Calculated properties

## half-Heusler FeTiTe, neutral antisite Te on the Fe sublattice (Te_Fe), vs. pure elements, 48 atoms/cell
PBEsol results
defect formation enthalpy ΔHf: 7.14 eV

## GaCuTa4 (P4/mcc), W incorporated on the Ta sublattice (W_Ta), 1 out of 16
HSE06 results
substitutional energy: 0.72 eV

## Ga8Te2Se5S (P1), Bi incorporated on the Te sublattice (Bi_Te) (site 2 of 2), 1 out of 4
vdW-DF-cx results
remark: doubtful: the moment doesn't fit the electron count, so bands are partly filled on this k-mesh
calculated HOMO-LUMO energy gap ΔEHL: 0.000 eV

## CuPt2Fe (Pmmm), Ru incorporated on the Fe sublattice (Ru_Fe), 1 out of 8
GAM results
remark: doubtful: it includes the strain energy of another functional's geometry
substitutional energy: 1.36 eV

## Al3GaIn4N8 (Cm), neutral Al-site vacancy (V_Al) (site 2 of 3), vs. pure elements, 32 atoms/cell
rev-vdW-DF2 results
remark: doubtful: it includes the strain energy of another functional's geometry
defect formation enthalpy ΔHf: 8.92 eV

## Al2CaS2Se2 (Cccm), neutral antisite S on the Se sublattice (S_Se), simulation box of 56 atoms
CAM-B3LYP results
calculated largest eigenvalue gap in the neighborhood of the Fermi level: 7.107 eV
calculated HOMO-LUMO energy gap ΔEHL: 7.107 eV

## BiLaO3(10-11) (R-3), 10.2 Å slab
MS0 results
remark: doubtful: it includes the strain energy of another functional's geometry
surface energy γ: 0.68 J m⁻²

## Ni8PtCoMn2 (P2/m), neutral Ni-site vacancy (V_Ni) (site 4 of 5), simulation box of 24 atoms
PBEsol results
average DOS within approximately ±0.4 eV of the Fermi level: 1.400 states/eV per atom
spin polarization near EF: -12.82 %
M_tot per cell: 23.97 μ_B
largest local spin magnetic moment μ_spin: 3.094 μ_B

## Pd8Al7Ir (P1), far pair
PBEsol results
remark: doubtful: the average over energy may be far from the value at the Fermi level itself, and can even change the other way
average DOS within approximately ±0.4 eV of the Fermi level: 0.409 states/eV per atom

## Y2SSeH2 (P-3m1), (11-20) surface, 3.8 Å film
PBEsol results
electron affinity (EA): 4.22 eV

## La2MgBaO5 (Immm)
PBEsol results
heat of formation: -3.16 eV atom⁻¹

## ZnPtSr2(0 1 0) (P21/m), 4.4 Å slab
HSE06 results
remark: doubtful: it includes the strain energy of another functional's geometry
surface energy γ: 0.53 J m⁻²

## TiAu4Zn3 (P4/mmm), Ni substituting for Au, 1 in 16
r2SCAN results
unit-cell parameter a: 4.416 Å
unit cell dimension c: 6.472 Å
average distance from the dopant site to its 8 nearest neighbors: 2.629 Å
per-atom volume change ΔV/V0: -1.406 %

## W2TaB4 (Immm)
r2SCAN results
unit-cell parameter a: 3.090 Å
b lattice parameter: 3.202 Å
unit cell dimension c: 13.87 Å

## Bi5SbSe2Te7 (P1), I incorporated on the Se sublattice (I_Se) (next to 6 Bi), 1 out of 4
r2SCAN+D3(BJ)+SOC results
remark: doubtful: it includes the strain energy of another functional's geometry
substitutional energy: 0.07 eV

## Ga3AlIn6P2As8 (C2)
r2SCAN results
electron band mass: 0.05 mₑ

## LaCaAsSe(11-20) (R3m), 12.8 Å slab
r2SCAN results
surface energy γ: 1.02 J m⁻²

## VCsSSe2(0 1 0) (P-1), 19.7 Å slab
r2SCAN results
average nearest-neighbor distance ⟨dNN⟩: 2.536 Å
film thickness (nucleus to nucleus): 18.80 Å
separation of the closest pair of atoms: 2.198 Å

## ZnPtIrZr (I-4m2)
PET-OMAD-S (machine-learned potential) results
G_VRH: 71.45 GPa
Hill-averaged Young's modulus: 191.3 GPa
C11: 250.4 GPa
C12: 169.0 GPa
C13: 166.4 GPa
C33: 274.1 GPa

## Mo3WS3Se5 (P1), neutral antisite Se on the S sublattice (Se_S) (site 3 of 3), vs. pure elements, 24 atoms/cell
SevenNet-l3i5+D3(BJ) (machine-learned potential) results
defect formation enthalpy ΔHf: 0.52 eV

## SnZrHf(1 0 0) (P4/nmm), 8.2 Å slab
PBEsol results
WF: 3.96 eV

## ZnCdMg2Se4(0 1 0) (Cm), 6.3 Å slab
LDA results
E_vac − E_VBM: 6.20 eV

## Ta4Hf2SiGe3 (Amm2)
r2SCAN results
heat of formation: -0.52 eV atom⁻¹

## Cu2MgSiSe3Te (Cm)
r2SCAN results
hole eff. mass (directional harmonic avg.): 0.415 mₑ